1. Ru(EtCp)2 adsorbed on Ru(0001) precovered with 7.5 CO per nm², in-plane cell area 1.59 nm²: rev-vdW-DF2 (remark: this method missed its lab check on clean surfaces) adsorption energy (negative if bound) -1.91 eV, change in adsorption energy from the clean surface (positive if weaker) -0.46 eV